Simulation summary

At the r2SCAN ΔSCF on r2SCAN+rVV10 geometries level, an N atom (in F2N; bonded to 2 F, and to Ge of the surface) of reacted NF3 (split into F2N (on Ge) and F (on Ge)) on bare Ge(100) p(2×2) surface with tilted dimers (coverage 0.78 × 10¹⁴ cm⁻²) (remark: other products may be lower; less sure, as electrons probably drifted into a level that the hole pulls down) shows an E_B(N 1s) (adsorbate-free surface E_vac = 0, calibrated to one experimental line) of 406.17 eV.
According to r2SCAN with HSE06 band edges, sulfur replacing arsenic in CuAu-ordered GaAlAs2 (ordered alloy) (remark: this method missed its lab check) has an upper limit of the stable charge-state range of 1 e and a lowest stable charge state q of 0.00 e.
According to DFT (LDA), polar orthorhombic (space group No. 29) HfO2 co-substituted with Al (6.25% of cation sites) and Si (3.12% of cation sites) plus compensating O-site vacancies (1.56% of O sites) (zero stress, single Hf29Al2SiO63 SQS, single domain, axis 1 ∥ long axis, axis 3 ∥ P (fluorite reference)) (remark: not checked against measurements) has a C11 of 348 GPa, a C22 of 404 GPa, a C33 of 421 GPa, a C23 of 147 GPa, a C13 of 120 GPa and a C12 of 140 GPa.
According to rev-vdW-DF2, F-adatom-covered TiSi(210) (Si-terminated, axes b < c < a) (surface cell area 0.97 nm²) (remark: the surface itself rearranges) has a work function at a coverage of 16.4 per nm² of 5.50 eV and an average Bader charge per adsorbate at a coverage of 16.4 nm⁻² of -0.83 e.
According to rev-vdW-DF2, PH2* → PH* + H* on Rh(111) (remark: the saddle is mainly another motion than the bond's breaking) has a P-H separation at the saddle point for the dissociating bond of 1.47 Å, an imaginary frequency of the transition state (magnitude, rigid slab) of 236 cm^-1, a total net Bader charge of the adsorbed species in the TS geometry of 0.15 e and a zero-point energy correction to the forward activation energy of -0.05 eV.
According to r2SCAN+rVV10, SiMe3(NMe2) adsorbed on 4H-SiC(0001), with one H on each top Si atom (1.02 intact molecules per nm²) (remark: not checked against measurements) has a ΔE_ads (negative means binding) of -0.41 eV.
At the rev-vdW-DF2 level, dissociation of adsorbed SiClN(CH3)2 into SiN(CH3)2* and Cl* on Si-terminated Mo3Si(110) shows a Si-Cl separation at the saddle point for the dissociating bond of 2.98 Å, an imaginary frequency of the transition state (magnitude, rigid slab) of 104 cm^-1, a total net Bader charge of the adsorbed species in the TS geometry of -0.40 e and a zero-point energy correction to the forward activation energy of -0.04 eV.
At the optB88-vdW//r2SCAN+rVV10 level, (1,3-cyclohexadiene)(p-cymene)ruthenium adsorbed on a full inhibitor layer of aniline (bound by aniline → C6H6N* + ½ H2; 1.9 per nm²), less one molecule per cell, on bare Ru(0001) (1.57 nm² cell) (remark: not checked against measurements; crowded by its periodic images) shows an E_ads of the molecule (negative = bound) of -2.13 eV.
At the DFT (r2SCAN) level, a Ga atom (bonded to 5 O; 3.64 Å from the defect) at an O vacancy (charge 0; the missing O was bonded to 1 In and 2 Zn; nearest metals Zn at 1.4 Å, In at 1.7 Å, Zn at 1.8 Å, In at 3.2 Å and Zn at 3.5 Å) in a-InGaZnO4 (cooling rate 270 K/ps) (remark: not checked against measurements; a learned potential made the glass; the structure isn't a minimum in HSE06; with the core hole its sign may differ) shows an initial-state Ga 1s core-level shift (CLS) from the mean Ga binding energy in the defect-free film of 0.06 eV and an initial-state gallium 1s core-electron binding energy minus that of the same atom without the defect of 0.06 eV.
According to HSE06 (partly with r2SCAN force constants) + T-matrix and Boltzmann transport, phosphorus replacing oxygen in MgO (net charge -1 per defect, number density 1 x 10^20/cm^3, scattering by free charge carriers excluded) (remark: the same calculation in r2SCAN missed its lab check on dopants that give free carriers) has an average defect scattering rate of 2 THz phonons from mass contrast alone of 0.034 ns⁻¹, an average defect scattering rate of 3 THz phonons from mass contrast alone of 0.18 ns⁻¹, an average defect scattering rate of 4 THz phonons from mass contrast alone of 0.60 ns⁻¹, an average defect scattering rate of 6 THz phonons from mass contrast alone of 3.7 ns⁻¹, an average defect scattering rate of 8 THz phonons from mass contrast alone of 8.7 ns⁻¹ and an average defect scattering rate of 12 THz phonons from mass contrast alone of 20 ns⁻¹.
According to DFT (r2SCAN), an In atom (bonded to 5 O at 2.08 to 2.19 Å) in amorphous indium-gallium oxide (1:1 In:Ga) (quenched structure 4, no defects) (remark: such values missed their lab check, which had only other elements; a learned potential made the glass) has a ¹¹⁵In quadrupolar coupling constant C_Q of 150 MHz and a quadrupolar asymmetry parameter η_Q of 0.25.
According to LAK on r2SCAN geometries, an In atom (bonded to 6 O; to 5 O without the defect; 3.79 Å from the defect) at interstitial H (charge -1; as H on metal; nearest metals Ga at 1.5 Å, Ga at 2.2 Å, Ga at 2.8 Å, Ga at 3.1 Å and Ga at 3.7 Å) in amorphous indium-gallium oxide (1:2 In:Ga) (remark: such values missed their lab check, which had only other elements; a learned potential made the glass; usually not the lowest form at this charge; includes a lasting rearrangement of the glass) has a ¹¹⁵In quadrupolar coupling constant C_Q of -224 MHz.
According to r2SCAN+rVV10, the reaction [C4H10O3P]* + Mo(CO)6 → [C4H10O3P]Mo(CO)5* + CO at a full inhibitor layer of butylphosphonic acid (bound by BuPO3H2 → PC4H10O3* + ½ H2; 5.9 per nm²) on clean Mo(110) surface (1.54 nm² supercell) (remark: not checked against measurements; from a constrained structure, not a true saddle) has a TS energy relative to separated reactants of 5.95 eV and an activation barrier from the adsorbed state of 6.32 eV.
At the transition-state theory on HSE06-D3(BJ)//r2SCAN+rVV10 level, the reaction WF5* + H2 → WHF4* + HF on amorphous SiO2 with 4.1 OH/nm², functionalized by O-H* + WF6 → O-WF5* + HF (10 Pa gas pressure, 1.45 nm² cell) (remark: not checked against measurements; one patch of a glass that a learned potential made; the reference surface relaxed to a lower form; the slab has a lower form) shows a log10 of the site-normalised net rate (s⁻¹) at 150 °C, parallel reactions not considered of -17.6, a log10 of the site-normalised net rate (s⁻¹) at 250 °C, parallel reactions not considered of -13.8, a log10 of the site-normalised net rate (s⁻¹) at 350 °C, parallel reactions not considered of -11.3 and a log10 of the site-normalised net rate (s⁻¹) at 450 °C, parallel reactions not considered of -9.4.
At the RPBE//rev-vdW-DF2 level, the reaction AlCpCl* → AlCl* + (Cp)* on Al-terminated Al3Ta(110) shows an E_a from the adsorbed reactant of 0.72 eV.
According to scalar-relativistic LDA, an isolated pair of neutral H and Kr atoms (lowest electronic state found, relative to the separate atoms) (remark: not checked against measurements) has an interaction energy at a separation of 0.6 Å of 57.34 eV, an interaction energy at a separation of 0.7 Å of 34.90 eV, an interaction energy at a separation of 0.8 Å of 21.63 eV, an interaction energy at a separation of 0.9 Å of 13.78 eV, an interaction energy at a separation of 1 Å of 9.071 eV and an interaction energy at a separation of 1.1 Å of 6.163 eV.
At the hybrid DFT (HSE06) level, fluorine replacing oxygen in monoclinic HfZrO4 [Pc] (polar orthorhombic phase, Hf and Zr in alternate (001) planes, charge 0, spin 1/2, on the O site with 1 Hf and 2 Zr at a mean 2.11 Å, about C1 symmetry, nucleus: Hf with 7 O at 2.06 to 2.23 Å, 3.38 Å from the atom with the most spin) (remark: hardly checked against measurements for such a metal; the isotropic part lacks core polarization) shows an A_iso(¹⁷⁷Hf) of 27.2 MHz and an axial part (A∥ − A_iso)/2 of the ¹⁷⁷Hf hyperfine tensor of -0.83 MHz.
At the LAK on r2SCAN geometries level, an In atom (neighbours O at 2.07, 2.10, 2.20, 2.26 and 2.31 Å; nearest metal Zn at 3.18 Å; 5.22 Å from the defect) at an O vacancy (charge +1; the missing O was bonded to 1 Ga and 3 Zn; nearest metals Ga at 1.8 Å, Zn at 1.9 Å, Zn at 2.4 Å, Zn at 2.4 Å and Zn at 3.3 Å) in amorphous mixed oxide of indium, gallium and zinc in the atomic proportions 2:1:3 (remark: a learned potential made the glass; it may ionize in a larger cell; this form is never the stable one in HSE06) shows a l = 0 component of the spin population in the atom's PAW augmentation sphere of 0.002 electrons, a p component of the local spin magnetization in the PAW sphere of 0.001 electrons and a spin-up minus spin-down d occupation in the atom's PAW sphere of 0.000 electrons.
At the HSE06-D3//r2SCAN+rVV10 level, BH3 adsorbed on Si(100)-(2×1), with one H on each dimer atom (coverage 0.85 per nm², intact) (remark: not checked against measurements; counts from the monomer, though the vapour can be largely dimers) shows a ΔE_ads (negative means binding) of -0.93 eV.
According to scalar-relativistic CCSD(T), a pair of neutral Fe and Re atoms in vacuum (lowest electronic state found, classical scattering, repulsive part of the potential, vs. center-of-mass energy) (remark: not checked against measurements; less sure, as one determinant describes the pair poorly) has a σ_MT(E = 100 eV) of 3.91 Å².
According to HSE06 on r2SCAN+rVV10 geometries, polar o-ZrO2 with 12.5% of the cations replaced by In and 3.12% of the O sites left vacant as compensation (cell relaxed to zero stress, single Zr28In4O62 SQS, lowest-energy polarization inversion path found with no imposed uniformity, 32 f.u.) has a calculated band gap (at the transition state) of 5.19 eV.
At the r2SCAN+rVV10 level, a free-standing (001) film of 6 cation layers cut from anatase (I41/amd) TiO2 (2×2 cell, with 1 × (O replaced by 2 Cl) on each face per 57 Å² cell) (remark: not checked against measurements) shows a mean bond length in cation plane 1 from each surface, averaged over both sides of 1.930 Å, a mean bond length in cation plane 2 from each surface, averaged over both sides of 1.941 Å and a mean bond length in cation plane 3 from each surface, averaged over both sides of 1.945 Å.
At the scalar-relativistic PBE0 level, a pair of neutral Br and Au atoms in vacuum (lowest-energy state found, zero impact parameter, as a function of c.m. collision energy) (remark: not checked against measurements) shows an internuclear separation at closest approach for E = 1000 eV of 0.699 Å and an internuclear separation at closest approach for E = 3000 eV of 0.513 Å.
At the RPBE on r2SCAN geometries level, Ni in solid solution in tetragonal CuAl2 [I4/mcm] (chemical potentials bounded by the elemental phases or spontaneous vacancy formation, competing compounds not considered) (remark: the same calculation in r2SCAN missed its lab check) shows an equilibrium E_a for Al-vacancy-assisted diffusion from the ground-state site, Cu-rich of 2.56 eV and an equilibrium activation energy for diffusion by the Al vacancy mechanism, relative to its most stable site (Al-rich limit) of 3.47 eV.